Simulation summary

We ran DFT-r2SCAN on Y2PtGa3(20-1) surface (#8) and found that its adsorption energy of whole H2S in r2SCAN is -0.82 eV.
When BiPd2Te2(0001) surface (#194) is calculated with DFT-r2SCAN, the adsorption energy of whole H2S in r2SCAN is -0.08 eV.
When Ce2PdGa7(112) surface (#99) is calculated with DFT-r2SCAN, the adsorption energy of whole H2S in r2SCAN is -0.64 eV.
We ran DFT-r2SCAN on Ni2HfSi(101) surface (#62) and found that its adsorption energy of whole H2S in r2SCAN is -1.00 eV.